{"compound": "6-atom tin nucleus on the clean TaC(100) surface", "system": "unreacted with the surface", "method": "RPBE", "remark": "the same calculation in r2SCAN+rVV10 missed its lab check; a larger cell may hold a lower, longer shape", "E(heaped or upright) − E(flat-lying) [eV]": 0.50}
{"compound": "3C-carborundum", "space_group": "F-43m", "system": "C–P complex (C_Si–P_Si), 3C polytype, charge +1, Cs symmetry, local vibrational mode: the 2nd highest of 6, mostly of atoms other than the defect's C and P, in a phonon gap", "method": "HSE06 at r2SCAN's lattice", "remark": "its lab check passed, but had no case like this", "harmonic vibrational frequency [cm-1]": 731}